Calculated properties

Sn2PbSi [P-4m2] by PBEsol => computed electronic band gap 0.00 eV